First-principles data

| Compound | Space group | Functional | Remark | E − E(P6̄m2 order, 25% unlike pairs) [meV/atom] |
|---|---|---|---|---|
| orthorhombic Al₂GaLa₂Sn | Ama2 | MS-PBEl | doubtful: it includes the strain energy of another functional's geometry | -23.77 |